DFT results

Task: estimate the DFT-r2SCAN result for a Zn atom (bonded to 4 O; 3.37 Å from the defect) at interstitial H (charge -1; as H on metal; nearest metals Zn at 1.7 Å, Zn at 1.7 Å, Zn at 2.6 Å, Ga at 2.6 Å and Zn at 3.4 Å) in gallium zinc oxide (amorphous, 1 Ga per 2 Zn) (remark: not checked against measurements; a learned potential made the glass; usually not the lowest form at this charge; without the cell's charged background, about 0.2 eV higher per unit of positive charge; with the core hole its sign may differ).
Answer: initial-state Zn 1s core-level shift (CLS) from the mean Zn binding energy in the defect-free film 0.07 eV and initial-state chemical shift of the Zn 1s XPS binding energy from the same atom's defect-free value 0.04 eV

Q: What does DFT-r2SCAN give for a Zn atom (bonded to 4 O; 3.02 Å from the defect) at an O vacancy holding one H (charge +1; as H on metal; the missing O was bonded to 2 In and 2 Zn; nearest metals Zn at 1.9 Å, In at 2.1 Å, In at 2.5 Å, Zn at 3.0 Å and Ga at 3.4 Å) in amorphous phase of In-Ga-Zn-O with 1:1:2 cation stoichiometry (remark: not checked against measurements; a learned potential made the glass; without the cell's charged background, about 0.2 eV higher per unit of positive charge; with the core hole its sign may differ)?
A: The initial-state Zn 1s core-level shift (CLS) from the mean Zn binding energy in the defect-free film is 0.27 eV and the initial-state chemical shift of the Zn 1s XPS binding energy from the same atom's defect-free value is 0.23 eV.

Q: What does DFT-r2SCAN give for a Zn atom (bonded to 4 O; 2.66 Å from the defect) at an O vacancy holding two H (charge +2; as one H on metal and a hydroxyl; the missing O was bonded to 4 In; nearest metals In at 2.3 Å, In at 2.3 Å, In at 2.3 Å, In at 2.6 Å and Ga at 3.6 Å) in reduced-density amorphous InGaZnO4 (ρ = 5.53 g cm⁻³) (remark: not checked against measurements; a learned potential made the glass; without the cell's charged background, about 0.2 eV higher per unit of positive charge; with the core hole its sign may differ)?
A: The initial-state Zn 1s core-level shift (CLS) from the mean Zn binding energy in the defect-free film is -0.23 eV and the initial-state chemical shift of the Zn 1s XPS binding energy from the same atom's defect-free value is 0.38 eV.

Task: estimate the DFT-r2SCAN result for a Zn atom (neighbours O at 1.89, 1.96, 1.97 and 2.04 Å; nearest metal In at 3.05 Å) in amorphous In-Ga-Zn oxide (In:Ga:Zn = 2:1:1) (defect-free, quenched sample 7) (remark: not checked against measurements; a learned potential made the glass).
Answer: initial-state Zn 1s core-level shift (CLS) from the mean Zn binding energy in the defect-free film -0.38 eV